Crystal & Space group & Functional & Quasiparticle weight at valence top & Quasiparticle weight at conduction bottom \\
\hline
triclinic Cu$_{2}$ZnSnSeS$_{3}$ & P1 & GW (G0W0@r2SCAN) & 0.68 & 0.74 \\
triclinic Ag$_{2}$Mo$_{2}$O$_{7}$ & - & GW (G0W0@r2SCAN) & 0.73 & 0.76 \\